Compound, Case, Functional, Remark, Result
amorphous SiO2 with 4.1 OH per nm², "reaction O-H* + O-SbCl2* → (O)2SbCl* + HCl (later ligand exchange; following O-H* + SbCl3 → O-SbCl2* + HCl; the grafted Sb is bonded to one O of the surface), 1.45 nm² cell", r2SCAN+rVV10, this method missed its lab check on barriers; one patch of a glass that a learned potential made, "forward reaction barrier, E_a,fwd 0.82 eV; backward barrier from the adsorbed products 0.45 eV"
GaN, "nearest-neighbor Mg_Ga–Zn_Ga pair, charge 0, spin 1, about Cs symmetry, nucleus: Ga with 4 N at 1.94 to 1.95 Å, 4.91 Å from the atom with the most spin, mean of 2 alike", r2SCAN on HSE06 geometries, probably depends on the cell's size, spin density integrated over the atom's Voronoi cell 0.001 electrons